formula & symmetry & method & B$_{0}$ [GPa] \\
\hline
tetragonal Nb$_{2}$Rh$_{2}$AlSb & I-42d & HSE06 & 180 \\